- Al7 B1 N8 (Cm), substitutional cadmium on the aluminum site (Cd_Al), atomically ordered alloy, substitution at the 4b Wyckoff site, 4 neighbouring N atoms, average site–N distance 1.90 Å: r2SCAN with HSE06 band edges (remark: the host's gap may be too narrow; this method missed its lab check) (−/0) CTL above the VBM 1.24 eV, (−/0) CTL below the CBM 3.85 eV
- hydroxylated α-Al2O3(0001) (15.3 bridging OH/nm²), band of the bend of OH bonded to two Al (the 2nd highest in wavenumber of 4 such; 2 modes per cell) at the reacting site after the step O-H* + Si(nPr)Cl3 → O-Si(nPr)Cl2* + HCl, cell area 1.4 nm²: rev-vdW-DF2 (remark: not checked against measurements; the product may have lower forms; less sure, as it couples to atoms that were held) IR intensity per cell with the field normal to the surface 24 km/mol